PBEsol gives a (100)-cut slab of AlAu6Pd2 (thickness t ≈ 14 Å (ordered-cell indices), Cu substitution at the outermost Au sites) a DOS near EF (about ±0.2 eV) of 0.334 states/eV per atom. HSE06 gives BMo4Si (110) (space group #124) (8.1 Å thick film) a DOS near EF (about ±0.2 eV) of 0.556 states/eV per atom.